DFT-HSE06 predicts that the (110) surface of Nb5Pd4As4 [I4/m] (14.8 Å film) has a computed band gap of 0.00 eV.